Calculated properties

Crystal & Space group & Method & Total energy with respect to the NaCl-type structure [meV atom⁻¹] \\
\hline
zinc-blende SrO & F-43m & PBE+D3 & 192.2 \\
AgCl & P63/mmc & GFN1-xTB (tight binding) & -11.66 \\